DFT results

Task: estimate the rev-vdW-DF2 result for Nb2S9 [C2/c].
Answer: formation energy from the elements -0.73 eV/atom

Q: What does r2SCAN give for CoPt2Al4 [C2/m] (remark: doubtful: it includes the strain energy of another functional's geometry)?
A: The formation energy from the elements is -0.58 eV/atom.

Q: What does LDA give for SnReTe4 [C2/m] (remark: doubtful: it includes the strain energy of another functional's geometry)?
A: The formation energy from the elements is 0.05 eV/atom.

Q: What does PBEsol give for Pd4Co5 [I4/mmm] (moments aligned ferromagnetically)?
A: The formation energy from the elements is 0.04 eV/atom.